Calculated properties

Crystal  Space group  Case  Method  Work function [eV]
GeTe2  P-3m1  (01-12) surface  r2SCAN+rVV10  5.17